First-principles data

| formula | system | method | remark | absolute IR intensity A per cell (E-field perpendicular to the surface) [km/mol] |
|---|---|---|---|---|
| (2×1) Si(001) with H termination everywhere else | band of the bend of GeH bonded to Ge and two Si (the higher in wavenumber of 2 such; one mode per cell) at the reacting site after the step H2O(g) → OH* + H* (at the two atoms of one dimer (bare Ge and bare Ge)), lateral cell size 2.4 nm² | rev-vdW-DF2 | not checked against measurements; the product may have lower forms | 0.0 |